At the r2SCAN meta-GGA level, LaCr2Si2C in P4/mmm, tetragonal (ε_[001] = +0.5%, uniaxial) shows a lowest optical-branch frequency at the BZ center (negative for an imaginary mode) of 160.5 cm^-1.